Calculated properties

According to AK13, CuC4N6 (space group P42/mnm) has a calculated bandgap energy of 1.3 eV.
According to HSEsol+SOC, monoclinic VNiGe (space group P21/m, #11) has a calculated bandgap energy of 0.0 eV.
According to HISS, orthorhombic BaZn2 (space group Imma, #74) has a calculated bandgap energy of 0.0 eV.
At the r²SCAN level, monoclinic La4Co2Zn3 (space group P2/m, #10) shows a calculated bandgap energy of 0.0 eV.